{"formula": "trigonal V₄Cr₂Mn₃", "sg": "P3̄m1", "xc": "GGA-PBEsol", "bulk modulus [GPa]": 258}
{"formula": "monoclinic Ti₁₀VSb₅", "sg": "C2", "case": "neutral vanadium on the Sb site (next to 10 Ti), 32-site supercell, all Δμ = 0 relative to the elemental phases", "xc": "N12", "remark": "doubtful: it includes the strain energy of another functional's geometry", "formation energy [eV]": 2.9}
{"formula": "Co2Se3", "sg": "R-3c", "xc": "r²SCAN", "density of states within about 0.4 eV of the Fermi level [states/eV per atom]": 0.377, "shear modulus (Hill average) [GPa]": 70.60, "Young's modulus (Hill average) [GPa]": 176.7, "elastic constant C11 [GPa]": 217.1, "elastic constant C12 [GPa]": 68.68, "elastic constant C13 [GPa]": 84.52}
{"formula": "orthorhombic IrAsTe(010) surface", "sg": "Pca2₁", "case": "12.3 Å slab", "xc": "HSE", "electron affinity [eV]": 4.2}
{"formula": "KAuCl2", "sg": "C2/m", "xc": "GGA-PBEsol", "electron effective mass [m_e]": 0.70}
{"formula": "tetragonal Rb₂MnCl₅Br", "sg": "I4mm", "case": "neutral Cl on the Br site (Cl_Br), 36-site supercell, all Δμ = 0 relative to the elemental phases", "xc": "r²SCAN", "formation energy [eV]": -0.4}
{"formula": "tetragonal TiNb₂Mo₃", "sg": "P4/mmm", "xc": "r2SCAN+SOC", "density of states within about 0.2 eV of the Fermi level [states/eV per atom]": 1.084}
{"formula": "Cu2CrGaO4", "sg": "C2/m", "case": "Ni substituting for Cu, 1 in 8", "xc": "r²SCAN", "net spin moment of the cell [μB]": 1, "largest spin moment on one atom [μB]": 2.555}